DFT results

Q: What does PBEsol give for the (11-20) surface of Ni-Al compound NiAl2 (#164) (4.2 Å film)?
A: The workfunction is 4.5 eV.

Q: What does optB88-vdW give for the (100) surface of ruthenium nickel silicide (RuNiSi2) (#4) (9.1 Å film)?
A: The workfunction is 4.5 eV.

Task: estimate the PBE result for a (111) film of Cu (about 8 Å thick).
Answer: workfunction 4.9 eV

Q: What does LDA give for the (10-10) surface of Ti3CN2 (#164) (7.8 Å film)?
A: The workfunction is 3.8 eV.

Task: estimate the LDA result for the (010) surface of Ir-Al compound IrAl3 (#12) (5.8 Å film).
Answer: workfunction 4.3 eV

Q: What does AM05 give for a freestanding sheet of hafnium titanium selenide (HfTiSe4) (remark: doubtful)?
A: The workfunction is 5.2 eV.

Task: estimate the LDA result for the (11-20) surface of ZrTi2 (P-6m2) (9.4 Å film).
Answer: workfunction 4.4 eV

Task: estimate the PBEsol result for the (110) surface of C49 ZrSi2 (10.7 Å film).
Answer: workfunction 3.2 eV
As measured, ZrSi2 (Cmcm) has a work function of 3.95 eV.

Task: estimate the PBE result for the (110) surface of CaC2-type LaC2 (13.8 Å film).
Answer: workfunction 2.4 eV

Task: estimate the PBEsol result for the (010) surface of Pt-Ni-Cu compound PtNiCu2 (#12) (5.3 Å film).
Answer: workfunction 4.9 eV

Task: estimate the PBEsol result for the (11-20) surface of TaNbC2 (P-6m2) (11.0 Å film).
Answer: workfunction 4.0 eV

Q: What does PBEsol give for a freestanding sheet of TaSeTe (#160) (2 layers) (remark: doubtful)?
A: The workfunction is 5.3 eV.

Task: estimate the LDA result for the (100) surface of WGeSi (#107) (8.2 Å film).
Answer: workfunction 5.1 eV

Task: estimate the rev-vdW-DF2 result for the (110) surface of IrCuAl2 (Cmme) (4.3 Å film).
Answer: workfunction 4.9 eV

Task: estimate the LDA result for the (010) surface of NiCoGeSi (#26) (17.5 Å film).
Answer: workfunction 4.6 eV

Q: What does PBE give for the (110) surface of Co2FeSi (Fm-3m) (6.0 Å film)?
A: The workfunction is 4.8 eV.